Computed values

- a free-standing (011) film of 8 cation layers cut from polar orthorhombic (Pca21) ZrO2, polar axis c, with 1 × (O replaced by NH) on each face per 38 Å² cell: HSE06 on r2SCAN+rVV10 geometries (remark: not checked against measurements; it may have no barrier to the lower form; sensitive to the arrangement of H; only metastable; the k-mesh can miss a band edge) ionization energy at the positive polar face 5.64 eV, IP (P⁻ surface) 6.81 eV, P+ surface electron affinity 1.57 eV, electron affinity (EA) on the face with negative polarisation charge 2.74 eV, calculated energy gap (counting any surface states) 4.07 eV
- isolated slab with 6 metal-atom layers built from bulk non-polar Pbcn HfO₂ in the (010) orientation, indexing cell 4.9 Å × 5.7 Å × 5.2 Å, H₂O uptake of 2 per 25 Å² per side: one-shot HSE06 on r2SCAN+rVV10 orbitals and geometries (remark: not checked against measurements; it may have no barrier to the lower form; sensitive to the arrangement of H; only metastable; the k-mesh can miss a band edge) depth of the valence band maximum below the higher of the two surface vacuum levels 7.51 eV, ionisation energy I measured to the lower of the slab's two vacuum levels 7.48 eV, χ (face with higher E_vac) 0.91 eV, depth of the conduction band minimum below the lower of the two surface vacuum levels 0.88 eV, calculated energy gap (counting any surface states) 6.60 eV
- a free-standing (100) film of 6 cation layers cut from antipolar orthorhombic (Pbca) Hf0.5Zr0.5O2, indexed on a 10.0 × 5.2 × 5.1 Å cell, Hf and Zr in alternate planes, with 1 × (3 O replaced by 2 N) on each face per 27 Å² cell: HSE06 on r2SCAN+rVV10 geometries (remark: not checked against measurements; the k-mesh can miss a band edge) depth of the valence band maximum below the higher of the two surface vacuum levels 7.09 eV, ionisation energy I measured to the lower of the slab's two vacuum levels 5.63 eV, χ (face with higher E_vac) 3.86 eV, depth of the conduction band minimum below the lower of the two surface vacuum levels 2.40 eV, calculated energy gap (counting any surface states) 3.23 eV
- freestanding (100)-oriented film of rocksalt AlN (Fm-3m, 8 cation layers thick), 2×2 supercell, 3 H₂O adsorbed on each surface per 32 Å² cell: one-shot HSE06 on r2SCAN+rVV10 orbitals and geometries (remark: not checked against measurements; it may have no barrier to the lower form; sensitive to the arrangement of H; only metastable; the k-mesh can miss a band edge) E_vac − E_VBM averaged over both surfaces 5.78 eV, E_vac − E_CBM averaged over both faces 1.38 eV, calculated energy gap (counting any surface states) 4.39 eV
- free-standing SnO₂ in the rutile structure (P42/mnm, (110) slab, thickness = 4 cation layers), 2×1 supercell, 4 HF adsorbed on each surface per 43 Å² cell: r2SCAN+rVV10 (remark: the same calculation in HSE06 missed its lab check; some molecules are loosely bound and turn easily; sensitive to the arrangement of H; the k-mesh can miss a band edge) ionization energy (IE) from the bulk VBM to the mean vacuum level of the two faces 8.89 eV
- free-standing ZrO₂ slab (parent phase: polar orthorhombic Pca21, orientation: (010), cation layers: 6), polar axis along c, 2×1 supercell, clean surfaces, 2 Al substituting for Zr in the outermost cation layer, 1 O vacancy, both per 54 Å² supercell: one-shot HSE06 on r2SCAN+rVV10 orbitals and geometries (remark: not checked against measurements; the k-mesh can miss a band edge) dopant-side surface ionization potential 8.22 eV, E_vac − E_VBM at the far surface 8.78 eV, electron affinity (EA) at the face closest to the dopants 2.94 eV, electron affinity (EA) at the face farther from the dopants 3.50 eV, calculated energy gap (counting any surface states) 5.28 eV
- unsupported orthorhombic GeO₂(001) film (α-PbO₂ type, Pbcn, 10 cation layers), orientation given in the axes of a 4.3 × 5.3 × 4.8 Å cell, both faces clean: r2SCAN+rVV10 (remark: not checked against measurements; the k-mesh can miss a band edge) E_vac − E_VBM averaged over both surfaces 9.10 eV, E_vac − E_CBM averaged over both faces 6.12 eV
- unsupported (1̄11) nanosheet comprising 6 cationic layers of m-ZrO₂ (P21/c), Zr-site Mg doping in the second metal layer, 1 Mg and 1 vacant O site per 44 Å² of film, uncapped: one-shot HSE06 on r2SCAN+rVV10 orbitals and geometries (remark: not checked against measurements; includes a move of the O vacancy to the surface; the k-mesh can miss a band edge) dopant-side surface ionization potential 6.94 eV, E_vac − E_VBM at the far surface 7.59 eV, electron affinity (EA) at the face closest to the dopants 1.83 eV, electron affinity (EA) at the face farther from the dopants 2.48 eV, calculated energy gap (counting any surface states) 5.11 eV